Simulation summary

Pb4SSe2Te [R3m], (11-20) surface, 10.8 Å film by DFT-r2SCAN -> ionization potential (IP) 4.75 eV
SnGe5S4Se8, 2D slab by DFT-HSE06 -> ionization potential (IP) 6.20 eV
hexagonal HgCaO2 [P63/mmc], (11-20) surface, 5.3 Å thin film by DFT (LDA) -> ionization potential (IP) 4.84 eV
monoclinic SnBa5S6 [C2/m], (010) surface, 13.3 Å thin film by DFT-r2SCAN -> ionization potential (IP) 3.12 eV